Calculated properties

Crystal & Symmetry & System & Functional & Remark & Result \\
\hline
stibnite Sb2S3 & Pnma & vanadium (V, which isn't a vacancy) on Sb's site, on the 4c site with 5 S neighbours at a mean 2.70 Å & r2SCAN+rVV10 with HSE06 band edges & this method missed its lab check on levels & zero phonon line (electron capture at charge +1) 1.07 eV; relaxation energy (electron capture at charge +1) 0.54 eV; mean phonon energy (electron capture at charge +1) 30 meV; lower bound on the Huang Rhys factor (electron capture at charge +1) 17.8; classical barrier to nonradiative capture (electron capture at charge +1) 0.13 eV; emission width at 300 K (electron capture at charge +1) 0.41 eV \\
cleavage of iodine from surface-bound AlClI$_2$, with AlClI and I both staying adsorbed, on Ni$_2$Al$_3$(10$\bar{1}$1) terminated by aluminum & - & - & harmonic transition-state theory on rev-vdW-DF2 & this method missed its lab check on barriers & log10 of the forward rate constant in s⁻¹ (200 °C) 10.3; log10 of the forward rate constant in s⁻¹ (300 °C) 10.7; log10 of the forward rate constant in s⁻¹ (400 °C) 11.1; log10 of the backward rate constant in s⁻¹ (300 °C, per site at unit coverages) 9.7; log10 of the reaction probability per collision from the gas (300 °C) 0.0 \\
amorphous In-Ga-Zn oxide (In:Ga:Zn = 2:1:1) & - & O atom (neighbours Ga at 1.90 Å (which has 4 O), In at 2.11 Å (5 O), In at 2.21 Å (6 O), Zn at 2.25 Å (5 O); 3.72 Å from the defect) at an O vacancy (charge 0; the missing O was bonded to 2 In, 1 Ga and 1 Zn; nearest metals Ga at 2.2 Å, Zn at 2.2 Å, In at 2.3 Å, In at 2.6 Å and In at 3.0 Å) & LAK with a full core hole on r2SCAN geometries & such values missed their lab check; a learned potential made the glass; includes a lasting rearrangement of the glass & shift of the onset of the O K-edge absorption (relative to the same atom without the defect) 0.36 eV; shift of the centroid of the O K-edge absorption (relative to the same atom without the defect) -0.12 eV \\
amorphous multicomponent oxide with In, Ga and Zn cations in a mole ratio of 3:1:2 & - & Zn atom (neighbours O at 1.91, 1.92, 2.00 and 2.03 Å; nearest metal Ga at 2.77 Å; 3.78 Å from the defect) at interstitial H (charge +1; as a hydroxyl; nearest metals Ga at 2.3 Å, In at 2.7 Å, In at 2.7 Å, In at 2.9 Å and In at 2.9 Å) & r2SCAN ΔSCF & not checked against measurements; a learned potential made the glass; includes a lasting rearrangement of the glass; without the cell's charged background, about 0.2 eV higher per unit of positive charge & core-level Zn 2p binding-energy shift (relative to its element's mean in the defect-free film) -0.04 eV \\
monoclinic InGaZnO$_4$ & P2/m & Hf$_\text{In}$–Zn$_\text{Ga}$ pair, Ga and Zn ordered in rows, charge +1, spin 1/2, on the In site with 6 O at a mean 2.19 Å, about Cs symmetry, nucleus: Zn with 4 O at 1.96 to 1.99 Å, part of the defect, 2.64 Å from the atom with the most spin & HSE & - & quadrupole coupling eQVzz/h of ⁶⁷Zn 3.49 MHz; field-gradient asymmetry η 0.30; net spin on the atom (in its Voronoi cell) 0.003 electrons; net s spin on the atom (in its PAW sphere) -0.003 electrons; net p spin on the atom (in its PAW sphere) -0.004 electrons; net d spin on the atom (in its PAW sphere) 0.010 electrons \\
Hf(NEtMe)4 adsorbed on bare bixbyite Y2O3(111) & - & undissociated, 0.52 molecules/nm² & rev-vdW-DF2//r2SCAN+rVV10 & not checked against measurements & adsorption energy (negative if bound) -2.72 eV \\
amorphous multicomponent oxide with In, Ga and Zn cations in a mole ratio of 1:4:1 & - & O atom (bonded to 3 Ga; 2.32 Å from the defect) at interstitial H (charge +1; as a hydroxyl; nearest metals Ga at 2.4 Å, Ga at 2.4 Å, Ga at 2.7 Å, In at 3.1 Å and Ga at 3.1 Å) & HSE06 on r2SCAN geometries & such values missed their lab check; a learned potential made the glass & quadrupole coupling C_Q of ¹⁷O 4.55 MHz \\
ZnTe & F-43m & As on Te's site, charge -1, no free-carrier scattering, 1e20 defects/cm³ & PBEsol (partly with r2SCAN force constants) + T-matrix and Boltzmann transport & the same calculation in r2SCAN missed its lab check on dopants that give free carriers; the defect's scattering is probably a little low & lattice thermal conductivity at 300 K (with only the defect's force-constant change) 20.5 W/(m K) \\